C_Si + F near the 4H-SiC/SiO2 interface (polar faces), 5.8 Å inside 4H-SiC from interface 1, SiO2/4H-SiC on the (0001) Si face | HSE (remark: one site in one model) | total spin moment in charge state +1: 0.00 μ_B